SnGeSeS (R3m) by r2SCAN's bands fitted to HSE06's (with spin-orbit coupling) => band gap used in the calculation (HSE06 with spin-orbit coupling) 0.36 eV
In4S3 (Pnnm), temperature: 600, bands: hse06, carriers: holes, doping: 19 by r2SCAN's bands fitted to HSE06's (with spin-orbit coupling) => band gap used in the calculation (HSE06 with spin-orbit coupling) 1.03 eV
NbSe2I2 (C2/m), temperature: 600, bands: hse06, carriers: electrons, doping: 19 by r2SCAN's bands fitted to HSE06's (with spin-orbit coupling) => band gap used in the calculation (HSE06 with spin-orbit coupling) 1.77 eV
BaAgP (P63/mmc), temperature: 600, bands: hse06, carriers: holes, doping: 19 by r2SCAN's bands fitted to HSE06's (with spin-orbit coupling) => band gap used in the calculation (HSE06 with spin-orbit coupling) 0.74 eV